DFT results

Q: What does r2SCAN ΔSCF give for a hydroxyl's O at interstitial H (charge +1) in amorphous InGaZnO4 with a low mass density of 4.75 g cm⁻³ (remark: a learned potential made the glass; without the cell's charged background, about 0.2 eV higher per unit of positive charge; some sites aren't minima in HSE06; some sites include a lasting rearrangement of the glass)?
A: The core-level O 1s binding-energy shift (relative to its element's mean in the defect-free film, mean over 32 sites) is 1.71 eV, the core-level O 1s binding-energy shift (relative to its element's mean in the defect-free film, lowest of 32 sites) is 0.92 eV, the core-level O 1s binding-energy shift (relative to its element's mean in the defect-free film, highest of 32 sites) is 2.30 eV, the core-level O 1s binding-energy shift (relative to its element's mean in the defect-free film, mean over the 4 sites where it's bonded to 1 Ga and 1 Zn) is 1.73 eV, the core-level O 1s binding-energy shift (relative to its element's mean in the defect-free film, mean over the 4 sites where it's bonded to 2 In) is 1.58 eV and the core-level O 1s binding-energy shift (relative to its element's mean in the defect-free film, mean over the 3 sites where it's bonded to 2 In and 1 Ga) is 1.59 eV.

Task: estimate the r2SCAN ΔSCF result for a defect pair of an O interstitial and a Zr-on-Si substitution in low quartz (silica) (charge 0, atom: O with 1 O at 1.52 Å and 1 Zr at 2.04 Å, part of the defect) (remark: such values missed their lab check; less sure, as charge may have moved towards the hole).
Answer: core-level O 1s binding-energy shift (relative to the perfect crystal) 0.26 eV and final-state (screening) part of the O 1s shift (relative to the perfect crystal) -1.00 eV